We ran rev-vdW-DF2 on the band of the Si-O stretch of OH bonded to La and Si (one mode per cell) at the reacting site after the step La-O-H* + Hf(NMe2)4 → La-O-Hf(NMe2)3* + HNMe2 (earlier: LaCp3 binds at O-H and loses Cp as CpH, then H2O replaces the grafted group's Cp with OH, releasing CpH (twice)) on α-cristobalite SiO2(101) with 4.9 single silanols per nm² (1.6 nm² cell) (remark: such values missed their lab check in r2SCAN+rVV10; other bonds also changed, which the equation doesn't show; the product may have lower forms) and found that its ν̃_harm is 836 1/cm.